r2SCAN+U run on Y2Mo2O7 (space group I41/a) finished: formation energy from the elements = -3.0 eV per atom
r2SCAN+U run on YCr₀.₇₅Ti₀.₂₅O₃ (space group Pnma), random alloy finished: formation energy from the elements = -3.3 eV per atom
DFT (r2SCAN) run on Ni₂Hf₀.₅Ta₀.₅Al (space group Fm-3m), random alloy finished: formation energy from the elements = -0.6 eV per atom
r2SCAN+rVV10 run on tetragonal LaAsOSe₂ (space group P4/nmm) finished: formation energy from the elements = -1.7 eV per atom
r2SCAN+U run on monoclinic Sm₂CoScO₆ (space group P2₁/c) finished: formation energy from the elements = -3.2 eV per atom
DFT (r2SCAN) run on Zn0.25Mn0.75S (space group F-43m), random alloy finished: formation energy from the elements = -1.1 eV per atom
r2SCAN+rVV10 run on SnS0.25Se0.75 (space group Pnma), random alloy finished: formation energy from the elements = -0.5 eV per atom
r2SCAN+rVV10 run on InSbTe3 (space group R3m) finished: formation energy from the elements = -0.3 eV per atom
r2SCAN+rVV10 run on Rh₀.₃₆₇Pb₀.₆₃₃Se (space group Fm-3m), random alloy (remark: The cell didn't keep the structure that is given, since its atoms moved up to 1.2 Å from their sites and it was strained by 4%, so its values are those of a distorted form) finished: formation energy from the elements = -0.4 eV per atom
DFT (r2SCAN) run on orthorhombic BaSbF₅ (space group Pbcm) finished: formation energy from the elements = -3.3 eV per atom
DFT (r2SCAN) run on Sr₀.₇₅Ba₁.₂₅SiO₄ (space group Pnma), random alloy (remark: The cell didn't keep the structure that is given, since the atoms of one kind of site moved 0.26 Å together, so its values are those of a distorted form) finished: formation energy from the elements = -3.3 eV per atom
DFT (r2SCAN) run on Gd₂Ti₁.₂₅Sn₀.₇₅O₇ (space group Fd-3m), random alloy finished: formation energy from the elements = -3.3 eV per atom
r2SCAN+rVV10 run on triclinic YAsS₄ (space group P-1) finished: formation energy from the elements = -1.0 eV per atom
DFT (r2SCAN) run on triclinic Ce₃CI₅ (space group P-1) finished: formation energy from the elements = -1.5 eV per atom
r2SCAN+U run on Mg₀.₃₃₃Ni₀.₆₆₇Ta₂O₆ (space group P4₂/mnm), random alloy finished: formation energy from the elements = -2.9 eV per atom
r2SCAN+U run on Co₀.₂₅Ni₀.₇₅Ta₂O₆ (space group P4₂/mnm), random alloy finished: formation energy from the elements = -2.8 eV per atom
DFT (r2SCAN) run on monoclinic silver hexafluoroaluminate (space group C2/m) finished: formation energy from the elements = -2.3 eV per atom
DFT (r2SCAN) run on Ba₀.₅Y₀.₅Si (space group Cmcm), random alloy finished: formation energy from the elements = -0.6 eV per atom
r2SCAN+U+rVV10 run on monoclinic Mg₃FeCl₈ (space group C2/m) finished: formation energy from the elements = -1.9 eV per atom
r2SCAN+rVV10 run on Pb₀.₃₇₁Ge₀.₆₂₉Te (space group R3m), random alloy finished: formation energy from the elements = -0.2 eV per atom
r2SCAN+rVV10 run on InN₀.₀₃₃P₀.₉₆₇ (space group P6₃mc), random alloy finished: formation energy from the elements = -0.3 eV per atom
r2SCAN+U run on MnGa2O4 (space group Fd-3m) finished: formation energy from the elements = -2.2 eV per atom
r2SCAN+rVV10 run on AlSb0.364P0.636 (space group F-43m), random alloy finished: formation energy from the elements = -0.5 eV per atom
DFT (r2SCAN) run on LuV0.25As0.75O4 (space group I41/amd), random alloy finished: formation energy from the elements = -2.7 eV per atom